Computed values

Calculations on the (110) surface plane of tetragonal MgSc4Y5 [P4/mmm] (thickness t = 7.3 Å) with DFT (r2SCAN) (remark: doubtful: it includes the strain energy of another functional's geometry) yield a surface energy σ of 1.10 J m⁻².

With DFT (LDA), we obtain for the (0001) surface plane of hexagonal potassium bismuthide [P63/mmc] (thickness t = 16.3 Å) (remark: doubtful: it includes the strain energy of another functional's geometry) a surface energy σ of 0.31 J m⁻².

With DFT (r2SCAN), we obtain for the (101) surface of La3W2N6 [I4/mmm] (11.7 Å film) a surface energy σ of 1.32 J m⁻².

Calculations on the (001) surface plane of tetragonal Cs2F4Hg [I4/mmm] (thickness t = 7.1 Å) with SevenNet-l3i5 (machine-learned potential) yield a surface energy σ of 0.12 J m⁻².

With rVV10, we obtain for the (010) surface plane of monoclinic Al6NiTi [C2/m] (thickness t = 9.8 Å) (remark: doubtful: it includes the strain energy of another functional's geometry) a surface energy σ of 1.40 J m⁻².

Calculations on the (11-20) surface plane of hexagonal BaLiP [P63/mmc] (thickness t = 11.2 Å) with WC (remark: doubtful: it includes the strain energy of another functional's geometry) yield a surface energy σ of 0.84 J m⁻².

With DFT (LDA), we obtain for the (100) surface plane of tetragonal AlCaZn3 [I4mm] (thickness t = 8.3 Å) (remark: doubtful: it includes the strain energy of another functional's geometry) a surface energy σ of 1.10 J m⁻².

With SevenNet-0 (machine-learned potential), we obtain for the (100) surface plane of tetragonal Cu2Hf2Pd [P4/mbm] (thickness t = 10.2 Å) a surface energy σ of 1.74 J m⁻².

With r²SCAN+SOC, we obtain for the (100) surface plane of monoclinic Nb2Se [C2/m] (thickness t = 20.8 Å) (remark: doubtful: it includes the strain energy of another functional's geometry) a surface energy σ of 0.97 J m⁻².

With PET-OMat-S (machine-learned potential), we obtain for the (010) surface plane of orthorhombic Cs2Cu2SSe [Amm2] (thickness t = 8.0 Å) a surface energy σ of 0.28 J m⁻².

With DFT (PBEsol), we obtain for the (11-20) surface plane of rhombohedral CoPt3 [R-3m] (thickness t = 13.6 Å) a surface energy σ of 2.38 J m⁻².

Calculations on the (010) surface plane of monoclinic Ga2Ge4La3 [C2/m] (thickness t = 8.5 Å) with DFT (r2SCAN) yield a surface energy σ of 0.78 J m⁻².

Calculations on the (110) surface plane of tetragonal NaPoSe2 [I41/amd] (thickness t = 8.4 Å) with PET-MAD-S 1.6 (machine-learned potential) yield a surface energy σ of 0.45 J m⁻².

With DFT (LDA), we obtain for the (100) surface plane of orthorhombic Ta2Ti2Zn [Fmmm] (thickness t = 3.5 Å) (remark: doubtful: it includes the strain energy of another functional's geometry) a surface energy σ of 2.58 J m⁻².

Calculations on the (110) surface plane of cubic CuGaY2 [Fm-3m] (thickness t = 12.3 Å) with mBEEF (remark: doubtful: it includes the strain energy of another functional's geometry) yield a surface energy σ of 1.09 J m⁻².

With DFT (PBEsol), we obtain for the (11-20) surface of U2SbN2 [P-3m1] (3.8 Å film) a surface energy σ of 1.35 J m⁻².

With DFT (PBEsol), we obtain for the (100) surface plane of tetragonal Ni2SnZr2 [P42/mnm] (thickness t = 3.5 Å) a surface energy σ of 2.07 J m⁻².

With PET-MAD-S 1.6 (machine-learned potential), we obtain for the (11-20) surface plane of rhombohedral AlRu4Ta2Ti [R-3m] (thickness t = 8.7 Å) a surface energy σ of 2.56 J m⁻².

With PET-MAD-S 1.6 (machine-learned potential), we obtain for the (001) surface plane of orthorhombic Mo3NbV [Cmcm] (thickness t = 8.8 Å) a surface energy σ of 2.70 J m⁻².

With DFT (PBEsol), we obtain for the (001) surface of NbAu2 [Cmcm] (12.0 Å film) a surface energy σ of 1.27 J m⁻².

With r²SCAN+SOC, we obtain for the (110) surface plane of tetragonal La2O [P4/mmm] (thickness t = 5.1 Å) (remark: doubtful: it includes the strain energy of another functional's geometry) a surface energy σ of 0.70 J m⁻².

Calculations on the (10-10) surface plane of trigonal Ba3PoSe2 [P-3m1] (thickness t = 4.1 Å) with hybrid DFT (HSE06) yield a surface energy σ of 0.59 J m⁻².

Calculations on the (110) surface plane of tetragonal AuPd3Zn4 [P4/mmm] (thickness t = 4.1 Å) with vdW-DF2 (remark: doubtful: it includes the strain energy of another functional's geometry) yield a surface energy σ of 0.81 J m⁻².

With DFT (PBEsol), we obtain for the (11-20) surface of CuInO3 [R3m] (6.8 Å film) (remark: doubtful: the reference from which the result counts may be unsound) a surface energy σ of 0.97 J m⁻².

With DFT (LDA), we obtain for the (100) surface plane of monoclinic Ga2In2S5Se [C2] (thickness t = 4.6 Å) (remark: doubtful: it includes the strain energy of another functional's geometry) a surface energy σ of 0.45 J m⁻².

With PET-OMat-S (machine-learned potential), we obtain for the (010) surface of PbCd3Se2Te2 [Amm2] (5.0 Å film) a surface energy σ of 0.26 J m⁻².

With hybrid DFT (HSE06), we obtain for the (001) surface plane of orthorhombic GeNiTa [Pnma] (thickness t = 7.1 Å) (remark: doubtful: it includes the strain energy of another functional's geometry) a surface energy σ of 2.71 J m⁻².

Calculations on the (010) surface plane of orthorhombic La2NiSb [Pnma] (thickness t = 6.7 Å) with hybrid DFT (HSE06) (remark: doubtful: it includes the strain energy of another functional's geometry) yield a surface energy σ of 1.04 J m⁻².

With DFT (LDA), we obtain for the (010) surface plane of orthorhombic HfO4Zn2 [Pbam] (thickness t = 9.6 Å) (remark: doubtful: it includes the strain energy of another functional's geometry) a surface energy σ of 0.57 J m⁻².

With PET-MAD-S 1.6+D3(BJ) (machine-learned potential), we obtain for the (10-10) surface plane of rhombohedral strontium nitride hydride [R-3m] (thickness t = 5.4 Å) a surface energy σ of 1.07 J m⁻².

With hybrid DFT (HSE06), we obtain for the (11-20) surface plane of hexagonal InSc2Se [P63/mmc] (thickness t = 9.1 Å) (remark: doubtful: it includes the strain energy of another functional's geometry) a surface energy σ of 0.99 J m⁻².

Calculations on the (10-10) surface of Y3CuAl5 [P-62m] (6.0 Å film) with hybrid DFT (HSE06) (remark: doubtful: it includes the strain energy of another functional's geometry) yield a surface energy σ of 1.47 J m⁻².